{"formula": "monoclinic CuSe₆V₂", "sg": "C2/m, #12", "case": "same cell size and shape as CuNb₂Se₆", "xc": "r2SCAN+rVV10", "average nearest-neighbor distance [Å]": 2.456, "mean distance between the vanadium site and the 7 closest atoms [Å]": 2.562}
{"formula": "orthorhombic Pd₂Ru₃Ta₃", "sg": "Pmmm, #47", "case": "-2.25% biaxial (100) strain at constant perpendicular cell length", "xc": "r²SCAN", "average nearest-neighbor distance [Å]": 2.683, "shortest Ta–X distance (X in the first shell) [Å]": 2.636, "d_max from Ta to its first coordination shell [Å]": 2.883}
{"formula": "Na2SnCl4", "sg": "Cmmm", "case": "on the lattice of Na2SnBr4", "xc": "PBEsol", "average nearest-neighbor distance [Å]": 2.878, "first-shell ⟨d⟩ at the Cl site [Å]": 2.943}
{"formula": "Cs2PtBr6", "sg": "Fm-3m", "case": "on the lattice of Cs2NpBr6", "xc": "PBEsol", "average nearest-neighbor distance [Å]": 2.792, "mean distance between the platinum site and the 6 closest atoms [Å]": 2.478}
{"formula": "monoclinic AgMoO₆Sr₂", "sg": "C2/m, #12", "case": "same cell size and shape as Ba₂MoAgO₆", "xc": "r²SCAN", "average nearest-neighbor distance [Å]": 2.088, "mean distance between the strontium site and the 12 closest atoms [Å]": 2.969}
{"formula": "orthorhombic AlGaN₃Y", "sg": "Imm2, #44", "case": "same cell size and shape as YScGaN₃", "xc": "r²SCAN", "average nearest-neighbor distance [Å]": 2.133, "mean distance between the aluminum site and the 6 closest atoms [Å]": 2.201}
{"formula": "orthorhombic NbO₄Zr", "sg": "Pmmm, #47", "case": "same cell size and shape as ZrTiO₄", "xc": "r²SCAN", "average nearest-neighbor distance [Å]": 2.016, "mean distance between the niobium site and the 6 closest atoms [Å]": 2.035}
{"formula": "ZrCo6Si6", "sg": "P6/mmm", "case": "+3.38% shear strain between [1-100] and [0001]", "xc": "r²SCAN", "average nearest-neighbor distance [Å]": 2.327, "shortest Zr–X distance (X in the first shell) [Å]": 2.573, "d_max from Zr to its first coordination shell [Å]": 3.118}
{"formula": "VS2", "case": "sheet, on the lattice of TaS2", "xc": "PBEsol", "average nearest-neighbor distance [Å]": 2.374, "thickness t measured between outermost atomic centres [Å]": 2.785, "mean distance between the vanadium site and the 6 closest atoms [Å]": 2.374}
{"formula": "trigonal HfPtS₃Te", "sg": "P3m1, #156", "case": "same cell size and shape as HfSnS₃Te", "xc": "r2SCAN+rVV10", "average nearest-neighbor distance [Å]": 2.544, "mean distance between the platinum site and the 3 closest atoms [Å]": 2.480}
{"formula": "orthorhombic BrI₂Na₃", "sg": "Imm2, #44", "case": "same cell size and shape as Ag₃BrI₂", "xc": "PBEsol", "average nearest-neighbor distance [Å]": 2.681, "mean distance between the sodium site and the 4 closest atoms [Å]": 2.752}
{"formula": "Ruddlesden–Popper O₁₀Sr₄Ti₃", "case": "+4.5% [110]/[001] shear strain", "xc": "HSE06", "average nearest-neighbor distance [Å]": 2.093, "shortest Ti–X distance (X in the first shell) [Å]": 1.925, "d_max from Ti to its first coordination shell [Å]": 1.988}